Computed values

PBE+D3(BJ) gives titanium tin sulfide (TiSnS₄) (P3̄m1) (-1.2% biaxial strain in the (0001) plane) a computed width of the largest electronic gap close to E_F of 0.244 eV and a computed E_LUMO − E_HOMO of 0.244 eV.
DFT (PBE) predicts that a nanosheet of α-hafnium nitride bromide (1L) has an IP of 6.10 eV.
DFT (PBEsol) gives the (010) surface of InGaPAs (Pm) (6.1 Å film) a surface energy per unit area of 0.70 J/m².
MACE-MPA-0 (machine-learned potential) gives ordered Sn₁.₅Si₅.₅C (Cm) a bulk elastic modulus of 66 GPa.
PBEsol+D3 predicts that a nanosheet of ordered In₀.₅Ga₀.₅S (P3̄m1) (3 monolayers) has a computed electronic band gap of 1.38 eV.
DFT-LDA gives LuThAl₆ intermetallic (P6̄m2) an atomic volume of 19.3 Å³/atom.
PET-MAD-S 1.6 (machine-learned potential) gives Ti5C2N3 (C2/m) a bulk elastic modulus of 259 GPa.
PBEsol+D3 gives a neutral potassium monovacancy in monoclinic KO₃Cl (40-site supercell, all Δμ = 0 relative to the elemental phases) (remark: doubtful: it includes the strain energy of another functional's geometry) a defect formation enthalpy ΔH_f of 6.41 eV.